DD-r²SCANH with spin-orbit coupling predicts that Ba6HfO8 (Fm-3m) has an excess of the smallest direct bandgap over the fundamental bandgap at the DD-r2SCANH level of 0.00 eV.
DD-r²SCANH with spin-orbit coupling predicts that Cu2CdSiSe2S2 (C2, no. 5) has an excess of the smallest direct bandgap over the fundamental bandgap at the DD-r2SCANH level of 0.00 eV.
DD-r²SCANH with spin-orbit coupling predicts that ScSbS3 (Pnma, no. 62) has an excess of the smallest direct bandgap over the fundamental bandgap at the DD-r2SCANH level of 0.08 eV.
DD-r²SCANH with spin-orbit coupling gives MgCd2ZnS4 (I-42m, no. 121) an excess of the smallest direct bandgap over the fundamental bandgap at the DD-r2SCANH level of 0.00 eV.